First-principles data

| compound | symmetry | functional | magnetic moment [μB per atom] |
|---|---|---|---|
| FePt$_{3}$Cu$_{2}$ | P4/mmm | HSE12s | 0.7 |